DFT results

Compound  Case  Theory  Remark  Electron-impact ionization rate coefficient (Maxwellian electrons, kT = 2 eV) [m³/s]  Electron-impact ionization rate coefficient (Maxwellian electrons, kT = 3 eV) [m³/s]  Electron-impact ionization rate coefficient (Maxwellian electrons, kT = 5 eV) [m³/s]  Electron-impact ionization rate coefficient (Maxwellian electrons, kT = 10 eV) [m³/s]
gaseous SnHCl2  name: dichlorohydridotin  binary-encounter-Bethe (BEB) theory on Hartree-Fock orbitals with an ωB97M-V threshold  not checked against measurements  2.6e-16  2.2e-15  1.5e-14  7.8e-14
gaseous N2  name: nitrogen  binary-encounter-Bethe (BEB) theory on Hartree-Fock orbitals with an ωB97M-V threshold  not checked against measurements; its ionization threshold is unsure  5.5e-18  1.1e-16  1.4e-15  1.2e-14
gaseous ZnMe(hfac)  name: (hexafluoroacetylacetonato)(methyl)zinc  binary-encounter-Bethe (BEB) theory on Hartree-Fock orbitals with an ωB97M-V threshold  not checked against measurements  2e-16  1.8e-15  1.4e-14  9.2e-14
gaseous Zn(NHMe)2  name: bis(methylamido)zinc  binary-encounter-Bethe (BEB) theory on Hartree-Fock orbitals with an ωB97M-V threshold  not checked against measurements  6.9e-16  4.1e-15  2.1e-14  9.8e-14
gaseous SiF(NMe2)2  name: bis(dimethylamido)fluorosilicon  binary-encounter-Bethe (BEB) theory on Hartree-Fock orbitals with an ωB97M-V threshold  not checked against measurements  6.2e-16  3.9e-15  2.3e-14  1.2e-13
gaseous AlMe2(CF3)  name: dimethyl(trifluoromethyl)aluminium  binary-encounter-Bethe (BEB) theory on Hartree-Fock orbitals with an ωB97M-V threshold  not checked against measurements  1.4e-16  1.4e-15  1.1e-14  6.9e-14
gaseous TiMeF3  name: trifluoro(methyl)titanium  binary-encounter-Bethe (BEB) theory on Hartree-Fock orbitals with an ωB97M-V threshold  not checked against measurements; Hartree-Fock's electronic state may differ from DFT's  5.1e-17  5.8e-16  5.3e-15  3.8e-14
gaseous RhOCl2  name: dichlorooxorhodium  binary-encounter-Bethe (BEB) theory on Hartree-Fock orbitals with an ωB97M-V threshold  not checked against measurements; Hartree-Fock's electronic state may differ from DFT's  1.4e-16  1.5e-15  1.1e-14  6.8e-14
gaseous Ti(C5Me5)(OMe)2  name: dimethoxo(pentamethylcyclopentadienyl)titanium  binary-encounter-Bethe (BEB) theory on Hartree-Fock orbitals with an ωB97M-V threshold  not checked against measurements; Hartree-Fock's electronic state may differ from DFT's  2.1e-15  1.1e-14  5.3e-14  2.5e-13
gaseous SH(OMe)  name: hydrido(methoxo)sulfur  binary-encounter-Bethe (BEB) theory on Hartree-Fock orbitals with an ωB97M-V threshold  not checked against measurements  2.1e-16  1.6e-15  1e-14  5.3e-14
gaseous CuO  name: copper monoxide  binary-encounter-Bethe (BEB) theory on Hartree-Fock orbitals with an ωB97M-V threshold  not checked against measurements; Hartree-Fock's electronic state may differ from DFT's  1e-16  8.1e-16  5.2e-15  2.7e-14
gaseous BMe2(OSiH3)  name: dimethyl(siloxy)borane  binary-encounter-Bethe (BEB) theory on Hartree-Fock orbitals with an ωB97M-V threshold  not checked against measurements  1.6e-16  1.7e-15  1.3e-14  8e-14
gaseous BMeBr2  name: dibromo(methyl)borane  binary-encounter-Bethe (BEB) theory on Hartree-Fock orbitals with an ωB97M-V threshold  not checked against measurements  2.7e-16  2.5e-15  1.7e-14  8.9e-14
gaseous HfCl2(NMe2)2  name: dichlorobis(dimethylamido)hafnium  binary-encounter-Bethe (BEB) theory on Hartree-Fock orbitals with an ωB97M-V threshold  not checked against measurements; Hartree-Fock's electronic state may differ from DFT's  5.7e-16  4.6e-15  3.1e-14  1.6e-13
gaseous VO(NH2)  name: amidooxovanadium  binary-encounter-Bethe (BEB) theory on Hartree-Fock orbitals with an ωB97M-V threshold  not checked against measurements; its ionization threshold is unsure; Hartree-Fock's electronic state may differ from DFT's  2.8e-16  1.9e-15  1.1e-14  5.4e-14
gaseous Si(NCO)2  name: bis(isocyanato)silicon  binary-encounter-Bethe (BEB) theory on Hartree-Fock orbitals with an ωB97M-V threshold  not checked against measurements  2.1e-16  1.7e-15  1.1e-14  6.3e-14